| Crystal | Space group | System | Functional | Remark | Result |
|---|---|---|---|---|---|
| Mg3BN3 | P63/mmc | Se substituting for B, 25% Se | PBEsol | doubtful | total spin magnetic moment of the cell 0.101 μB; maximum site-projected spin moment 0.023 μB |
| In<sub>6</sub>Ga<sub>2</sub>P<sub>3</sub>As<sub>5</sub> | P1 | Ga<sub>P</sub><sup>×</sup> defect (next to 2 Ga and 2 In), 32 atoms/cell | PBEsol | doubtful | total spin magnetic moment of the cell 0.304 μB; maximum site-projected spin moment 0.032 μB |
| TaCl<sub>3</sub>Br | Immm | Se<sub>Br</sub> defect, substituted fraction x = 1/8 | r2SCAN+D3(BJ)-ATM | - | total spin magnetic moment of the cell 1 μB; maximum site-projected spin moment 0.291 μB |
| Na4RuH6 | R-3c | Mn substituting for Ru, 1 in 4 | LDA | - | total spin magnetic moment of the cell 1 μB; maximum site-projected spin moment 1.020 μB |
| FePd<sub>8</sub> | I4/mmm | O<sub>i</sub><sup>×</sup> defect, 27 atoms/cell | PBEsol | doubtful | total spin magnetic moment of the cell 15.82 μB |
| MgScAlO4 | Imma | neutral F interstitial, 28-atom cell | vdW-DF-cx | - | total spin magnetic moment of the cell 1 μB; maximum site-projected spin moment 0.433 μB |
| ordered Mg<sub>0.75</sub>Hg<sub>0.25</sub>Se | P-43m | Tl<sub>Hg</sub> defect, substituted fraction x = 1/4 | LDA | - | total spin magnetic moment of the cell 0.907 μB; maximum site-projected spin moment 0.159 μB |
| TiPdPb | F-43m | Ga<sub>Pb</sub> defect, substituted fraction x = 1/8 | r2SCAN | doubtful | total spin magnetic moment of the cell 0.407 μB; maximum site-projected spin moment 0.094 μB |
| Ga2BP3 | P3m1 | neutral Ga vacancy (site 4 of 4), 48-atom cell | PBEsol | doubtful: the moment doesn't fit the electron count, so bands are partly filled on this k-mesh | total spin magnetic moment of the cell 0.778 μB; maximum site-projected spin moment 0.222 μB |
| Al2O3 | Pbcn | Ni substituting for Al, 1 in 16 | r2SCAN | - | total spin magnetic moment of the cell 1 μB; maximum site-projected spin moment 0.865 μB |
| Sr2Nb2O7 | C2/m | neutral Nb vacancy, 33-atom cell | MN15-L | doubtful: the run may have ended in a false, metastable or unconverged electronic or spin state | total spin magnetic moment of the cell 1 μB; maximum site-projected spin moment 0.732 μB |
| RbAgSiF<sub>6</sub> | P312 | O<sub>i</sub><sup>×</sup> defect, 27 atoms/cell | AM05 | - | total spin magnetic moment of the cell 1.999 μB; maximum site-projected spin moment 0.866 μB |
| CaOF | C2/m | Cl<sub>O</sub> defect, substituted fraction x = 1/8 | r2SCAN | - | total spin magnetic moment of the cell 1 μB; maximum site-projected spin moment 0.755 μB |
| monoclinic Y2O3 | C2/m | As substituting for O (site 5 of 5), 1 in 18 | PBEsol | - | total spin magnetic moment of the cell 1 μB; maximum site-projected spin moment 0.389 μB |
| AlSb | F-43m | W substituting for Al, 1 in 27 | r2SCAN+D3(BJ) | - | total spin magnetic moment of the cell 1 μB; maximum site-projected spin moment 0.784 μB |
| Mg3Ni5O8 | R-3m | Cr substituting for Ni (site 1 of 3), 1 in 10 | r2SCAN+rVV10 | not the ground state | total spin magnetic moment of the cell 20 μB; maximum site-projected spin moment 2.610 μB |